Simulation summary

Q: What does mBEEF give for Co3Ni in Pm-3m (at 8 GPa) (remark: doubtful: it includes the strain energy of another functional's geometry)?
A: The enthalpy relative to the P-6m2 structure is -32.55 meV/atom.

Q: What does GGA-PBEsol give for MnTcF6 in Fm-3m (spins ferromagnetic)?
A: The Poisson's ratio (Hill average) is 0.345, the longitudinal speed of sound in a polycrystal is 5.857 km/s, the transverse speed of sound in a polycrystal is 2.845 km/s and the elastic Debye temperature is 378.0 K.

Task: estimate the rev-vdW-DF2 result for CO in Pnma (remark: doubtful).
Answer: hole mass (harmonic mean over directions) 4.990 m_e

Task: estimate the GGA-PBEsol result for ilmenite-type ZnSiO3 in R-3 (+2% biaxial strain in the (10-10) plane).
Answer: mean electron effective mass 0.33 electron masses

Q: What does GGA-PBEsol give for Na2ThAs2 in P-3m1?
A: The shear modulus (Hill average) is 27.76 GPa, the Young's modulus (Hill average) is 69.02 GPa, the elastic constant C11 is 95.72 GPa, the elastic constant C12 is 29.06 GPa and the elastic constant C13 is 27.56 GPa.

Q: What does HSE give for TiMnAu6 in C2/m?
A: The computed band gap is 0.00 eV.

Q: What does rev-vdW-DF2 give for In2TeSe in P-6m2 (P-6m2 order with 0% unlike pairs)?
A: The formation energy is -0.37 eV per atom.

Q: What does GGA-PBEsol give for Mg5SSeTe3 in R3m (+2.4% uniaxial strain along [1-100])?
A: The mean electron effective mass is 0.20 electron masses.

Task: estimate the MACE-MPA-0 (machine-learned potential) result for Zr3SnN in Cmcm (on the lattice of Ti3SnN).
Answer: bulk modulus 303 GPa

Q: What does HSE give for AuPd2InSn4 in P-3m1 (on the lattice of AuCu2InSn4)?
A: The density of states within about 0.2 eV of the Fermi level is 0.352 states/eV per atom.

Q: What does GGA-PBEsol give for Al4InGaP4As2 in Cm (+3% uniaxial strain along [001])?
A: The mean electron effective mass is 0.34 electron masses.

Q: What does SevenNet-0 (machine-learned potential) give for SrPd5Ga2 in Immm (-1.2% biaxial strain in the (100) plane)?
A: The volume is 18.3 Å³ per atom.